{"formula": "bare W(110)", "case": "ordered monolayer of the amine C8H19N (R-NH2 → RNH2*, R = octyl), 4.04 molecules per nm², 2 per cell", "xc": "rev-vdW-DF2", "remark": "this kind of calculation missed its lab check; such tilts were far too large", "average tilt of the tails away from the perpendicular to the surface [deg]": 47.5}